DFT results

Crystal & Space group & Case & Theory & Remark & Result \\
\hline
β-N$_{4}$Si$_{3}$ & - & palladium substitutional on silicon (PdSi), charge -2, spin 1, about Cs symmetry, nucleus: N with 2 Si at 1.62 to 1.64 Å and 1 Pd at 2.03 Å, 2.03 Å from the atom with the most spin, mean of 2 alike & HSE06 hybrid DFT & - & ¹⁴N isotropic hyperfine coupling constant 4.47 MHz; ¹⁴N dipolar HFCC A$_{dip}$ (A∥ = A$_{iso}$ + 2A_dip) 1.60 MHz; ¹⁴N NQCC -1.34 MHz; quadrupole asymmetry parameter 0.40; Voronoi spin population of the atom 0.099 electrons; l = 0 projected spin population in the atom's PAW sphere 0.004 electrons \\
hydroxylated α-cristobalite SiO$_{2}$(101) (single silanols, 4.9 OH/nm²) & - & band of the O-H stretch of OH bonded to Hf (the higher in wavenumber of 2 such; one mode per cell) at the reacting site after the step Hf-O-H* + SiMe3(NMe2) → Hf-O-SiMe3* + HNMe2 (earlier: HfCl4 binds at O-H and loses Cl as HCl, then H2O replaces the grafted group's Cl with OH, releasing HCl (three times)), computational cell 1.6 nm² in area & rev-vdW-DF2 & not checked against measurements; another conformer than in r2SCAN+rVV10; the product may have lower forms & integrated IR absorption intensity per cell, polarised along the surface normal 2.9 km/mol \\
dissociation of adsorbed CH$_{3}$CH$_{2}$I into adsorbed CH$_{3}$CHI and H on C$_{2}$H$_{5}$-precovered Ru(0001) (4.9 C$_{2}$H$_{5}$ per nm²) & - & slab area 1.02 × 10⁻¹⁴ cm² per cell & rev-vdW-DF2 & the layer has a lower arrangement that the search missed; the barrier may be too high, as the path starts above the reactants' lowest state; the layer rearranges into a higher form than its reference, and a lower one may exist; the search may have missed a lower arrangement of the layer; a reactant or product has no intact minimum & d$_{TS}$(C-H), breaking bond 1.46 Å; ν‡ (magnitude of the imaginary frequency, fixed slab) 904 1/cm; q$_{Bader}$(ads) at the TS -0.08 e; ZPE difference between transition state and initial state -0.15 eV \\
orthorhombic Hf0.5Zr0.5O2(100) on amorphous SiO2 & - & O atom (bonded to 2 Hf at 2.12 to 2.19 Å and 2 Zr at 2.14 to 2.29 Å; 2.4 Å from the defect's centre; 5.1 Å into the orthorhombic Hf0.5Zr0.5O2 from the interface) at an O vacancy (charge 0; 5.9 Å into the orthorhombic Hf0.5Zr0.5O2 from the interface) in a stack & PBEsol ΔSCF on HSE06 geometries & atoms' shifts narrowly missed their lab check; one small model of the interface; the alloy is an ordered stand-in & O 1s binding energy shift with respect to the same atom without the defect 0.05 eV; O 1s chemical shift due to initial-state effects, relative to the same atom in the defect-free system 0.14 eV; contribution of final-state screening to the oxygen 1s XPS shift compared with the same atom without the defect -0.09 eV \\
β-Ga$_{2}$O$_{3}$ & #12 & defect pair of an aluminum substitutional on gallium and a missing oxygen atom (AlGa–VO), O site with 3 Ga neighbours at a mean 1.91 Å and Ga site with 6 O neighbours at a mean 2.00 Å, magnetic moment 0 μ_B at q = +2 and 1 μ_B at q = +1, metastable configuration at q = +2 & r2SCAN + one-dimensional multiphonon theory with HSE06 coupling & one charge is never the lowest (negative U); the pair isn't bound at some charges; one vibration describes it poorly; from an extrapolated curve; other routes probably dominate; such values missed their lab check badly, and real capture can be far faster & σ$_{n}$(T = 300 K) for direct multiphonon capture of an electron at a defect of charge +2 2.2e-16 cm² \\
hydroxylated α-Al2O3(0001), with 15.3 bridging OH per nm² & - & band of the O-H stretch of hydrogen-bonded OH bonded to two Al (2 modes per cell) at the reacting site before the step O-H* + RuCp2 → O-Ru(C5H5)* + CpH, 1.4 nm² cell & r2SCAN+rVV10 & not checked against measurements & integrated IR absorption intensity per cell, polarised along the surface normal 0.5 km/mol \\
Si$_{2}$Cl$_{6}$* dissociation to 2 SiCl$_{3}$* on the Si termination of NbSi$_{2}$(10$\bar{1}$2), precovered with 13.7 Si per nm² & - & slab area 1.53 × 10⁻¹⁴ cm² per cell & harmonic transition-state theory on RPBE//rev-vdW-DF2 & the layer has a lower arrangement that the search missed; DFT didn't follow the whole path; may be too fast, as any rise to the separated fragments isn't counted; the reactant is unbound in this method, so this means little & log10 of the forward rate coefficient in s⁻¹ at 200 °C 2.6; log10 of the forward rate coefficient in s⁻¹ at 300 °C 4.3; log10 of the forward rate coefficient in s⁻¹ at 400 °C 5.5 \\
unpassivated GaAs(110) surface & - & etch step *GaCl + Cl2(g) → *GaCl-Cl + Cl (on 1 As), where Cl is shared with Ga (Cl2 splitting its Cl-Cl bond; once the site has reacted with 1 Cl2), simulation box with 1.35 nm² in-plane area & r2SCAN+rVV10 & the molecule first splits at other atoms; the saddle covers only a later part of the step & zero-point correction to the activation barrier (from the start of the path) -0.01 eV; change in zero-point energy from the separated reactants to the transition state 0.02 eV \\
Al$_{7}$GaN$_{8}$ & #8 & gold substitutional on aluminum (AuAl), chemically ordered alloy, host site 2a with 4-fold N coordination, d$_{avg}$ = 1.90 Å, in the growth limit that most favors the defect, μ_Au = -0.17 eV and μ_Al = -2.23 eV vs. the elements & r2SCAN with HSE06 band edges & not checked against measurements & defect formation energy ΔH$_{D}$,q (q = +2, E$_{F}$ = E$_{V}$) 5.01 eV; defect formation energy ΔH$_{D}$,q (q = +1, E$_{F}$ = E$_{V}$) 5.22 eV; defect formation energy ΔH$_{D}$,q (q = 0, E$_{F}$ = E$_{V}$) 6.51 eV; defect formation energy ΔH$_{D}$,q (q = -1, E$_{F}$ = E$_{V}$) 8.65 eV; defect formation energy ΔH$_{D}$,q (q = -2, E$_{F}$ = E$_{V}$) 11.55 eV; formation energy ΔE$_{f}$ with the Fermi level at the center of the bandgap 6.03 eV \\
free-standing (101) slab of polar orthorhombic (Pca21) Hf$_{0.5}$Zr$_{0.5}$O$_{2}$ with 8 cation layers & - & polar c axis, alternating Hf and Zr planes, 3 O adsorbed as peroxide on each surface per 37 Å² cell & one-shot HSE06 on r2SCAN+rVV10 orbitals and geometries & not checked against measurements; the k-mesh can miss a band edge & χ (bulk CBM, P⁺ surface) 2.22 eV; E$_{vac}$ − E$_{CBM}$(bulk) at the negative polar face 4.13 eV \\
W atom dissolved interstitially in amorphous TiB$_{2}$ & - & initial guess: largest voids, structure relaxed, mean across sites & r2SCAN meta-GGA & not checked against measurements; a learned potential made the glass; the glass settled further at some sites; an estimate, as the glass settled further at some sites & formation energy in the W-rich limit (bulk W reference) -0.19 eV \\
the reactant complex of the gas-phase abstraction Cu(acac)2 + Cl → Cu(CH3C(O)CHC(CH2)O)(acac) + HCl & - & triplet; acac: acetylacetonate & PW6B95-D3(BJ)//ωB97X-D3(BJ) & not checked against measurements & enthalpy relative to the separated reactants at 298 K -94.4 kJ/mol \\